Simulation summary

Formula	System	Functional	Remark	Vertical level above valence band of 4H-SiC (charge -2 to -1) [eV]	Relaxation energy after the vertical transition (charge -2 to -1) [eV]	Mass-weighted displacement ΔQ between the charge states (-1/-2) [amu^½ Å]
interstitial O near the interface of SiO2 with the ±c faces of 4H-SiC	0.7 Å into the amorphous SiO2 from interface 1, the Si face, (0001), of 4H-SiC against SiO2, bonded to 1 C + 1 Si at charge +2, bonded to 1 Si at charge -2	HSE06	one site in one model; one charge is only metastable; this method missed its lab check; includes rebonding	1.65	1.63	3.3